r2SCAN with HSE06 band edges predicts that a substitutional Er impurity at the Zn site (Er_Zn) in Mg2ZnO3 (P-3m1) (remark: 4f levels left out) has a charge-state transition level (0/+1) referenced to the VBM of 4.94 eV and a charge-state transition level (0/+1) under the CBM of 0.02 eV.
r2SCAN+rVV10 gives Ba2SrZn2Ge2 (R-3m) a volume of 31.6 Å³ per atom.
HSE predicts that O vacancy in CsK2Ho(PO4)2 (P-3m1) (site 2d at 1/3 2/3 0.92) (remark: further charges may be stable; 4f levels left out) has a charge-state transition level (+1/+2) referenced to the VBM of 1.57 eV, a charge-state transition level (+1/+2) under the CBM of 5.23 eV, a charge-state transition level (0/+1) referenced to the VBM of 2.50 eV and a charge-state transition level (0/+1) under the CBM of 4.31 eV.
HSE predicts that a (20-1) slab of Sb2Te3 (antimony(III) telluride) (C2/m) (Te termination above Sb, from the bulk band edges) has a CBM depth below vacuum of 4.16 eV.
r2SCAN+rVV10 with HSE06 band edges predicts that a substitutional Sb impurity at the Se site (Sb_Se) in Bi4(P2Se6)3 (P-1) (site 2i at 0.39 0.83 0.93, in the growth that favours it most) (remark: further charges may be stable) has an energy of formation for net charge +3 with the electron chemical potential at the VBM of -0.61 eV, an energy of formation for net charge +1 with the electron chemical potential at the VBM of 0.48 eV, an energy of formation for net charge 0 with the electron chemical potential at the VBM of 1.72 eV and an energy of formation for net charge -1 with the electron chemical potential at the VBM of 2.46 eV.
r2SCAN with HSE06 band edges gives Sb on Te's site in MoTeO6 (R-3) (in equilibrium with the phases into which the crystal would decompose) a formation energy for E_F in the middle of the band gap of 1.06 eV.
r2SCAN+U+rVV10 predicts that CrIrCl6 (C2) has a volume of 22.1 Å³ per atom.
r2SCAN+rVV10 predicts that Ca2MgI6 (P-31m) has an energy above the convex hull of 10 meV per atom, an E_coh per atom of 3.29 eV per atom, a mass density of 4.16 g/cm3 and a SOC-corrected formation energy of -1.611 eV per atom.
r²SCAN predicts that a (110) slab of CrH2 (chromium dihydride) (I4/mmm) (half a layer of H termination above Cr) has a mean of the two principal surface stresses (tension positive) of 1.6 N/m.
r2SCAN+rVV10 with HSE06 band edges predicts that Se vacancy in BiSb3Se6 (P21/m) (site 2e at 0.59 0.25 0.91, in the growth that favours it most) (remark: further charges may be stable) has an energy of formation for net charge +2 with the electron chemical potential at the VBM of 0.01 eV, an energy of formation for net charge +1 with the electron chemical potential at the VBM of 0.70 eV and an energy of formation for net charge 0 with the electron chemical potential at the VBM of 1.17 eV.
r2SCAN+rVV10 gives the (111) surface of TlHgAsS3 (Cmce) (ending in S (out of TlS) over Hg, S, As (out of AsS), S (out of AsS), As (out of AsS), S, Hg, S (out of AsS), Tl, Tl (out of TlS) and S) a S surface-atom displacement along the outward normal, referenced to the slab center of 0.02 Å.
HSE predicts that the (100) surface of RbAu (Pm-3m) (ending in half a plane of Rb over Au, from the bulk band edges) (remark: The ionisation energy lies outside the usual range, so it may be wrong) has an ionization energy of 1.40 eV.
r2SCAN on a learned potential's paths gives Co migration by the vacancy mechanism in hcp Co (P63/mmc) (path: the easiest) a migration barrier of 0.67 eV.
r²SCAN gives the CaFeOSe (130) surface (Cmc21) (O termination above Fe, from the bulk band edges) an ionization energy of 4.02 eV.
r2SCAN with HSE06 band edges predicts that a Sb vacancy defect (Vac_Sb) in half-Heusler DyPtSb (remark: further charges may be stable; 4f levels left out) has a charge-state transition level (0/+1) referenced to the VBM of 0.15 eV and a charge-state transition level (0/+1) under the CBM of 0.62 eV.
r2SCAN with HSE06 band edges gives interstitial H in CsNbB2O6 (Pmn21) a ZPL energy for hole capture by the 0 charge state of 3.66 eV, a reorganization energy for hole capture by the q = 0 defect of 0.82 eV, a mean phonon energy E_ph for capture of a hole by the 0 charge state of 111 meV, a classical NMP hole-capture barrier (initial charge state 0) of 2.47 eV, a photoluminescence peak energy for radiative recombination of a valence-band hole with the defect in charge state 0 of 2.84 eV and a FWHM at 300 K of the luminescence from hole capture by a centre of charge 0 of 0.72 eV.